Simulation summary

orthorhombic ScNbO<sub>4</sub> (scandium orthoniobate) in #31; PET-OMAD-S+D3(BJ) (machine-learned potential); mean atomic volume 11.1 Å3/atom
GeIn2Te4, neutral In vacancy in a sheet, 28-atom cell; DFT (r2SCAN); vertical height h between the lowest and highest atoms 10.51 angstrom; average outward displacement of the defect's nearest neighbors -0.125 angstrom; largest displacement magnitude among host-lattice atoms 0.395 angstrom
trigonal SnPbSSe in #156, Cl<sub>Se</sub> defect, substituted fraction x = 1/9; DFT-LDA (remark: doubtful: it includes the strain energy of another functional's geometry); substitution energy E<sub>sub</sub> -0.90 eV
RbKH2 in R-3m; DFT (PBE) (remark: doubtful); average electron effective mass 0.50 m_0